PET-OMat-S+D3(BJ) (machine-learned potential) predicts that 1T-tin(IV) selenide (remark: without LO-TO splitting) has a highest phonon wavenumber at q = 0 (without LO–TO splitting) of 246 cm^-1.
HSE12s gives Zr2O (P-3m1) (remark: without LO-TO splitting) a highest phonon wavenumber at q = 0 (without LO–TO splitting) of 423 cm^-1.